Computed values

Crystal	Space group	Case	Method	Result
monoclinic InYBa₃Sb₄	P2₁/m	-	r2SCAN	energy of formation -1.12 eV/atom
trigonal SnCa₂I₃	P3m1	gap: HSE06, wavelength: 589, thickness: 500	r2SCAN+rVV10 with independent particles and HSE06's gap, at long wavelengths	long-wave refractive index by independent particles 2.47; long-wave birefringence by independent particles 0.248
triclinic TiZn₂Sr₂N₄	P1̄	-	r2SCAN	density 5.11 g/cm³; energy above competing phases 12 meV/atom; cohesive energy 4.32 eV/atom
MgAl2SiN4	Pmn21	-	AFQMC on cohesion (with the RPA's size correction)	cohesive energy by AFQMC 5.62 eV per atom; share of the cohesive energy that comes from correlation 35 %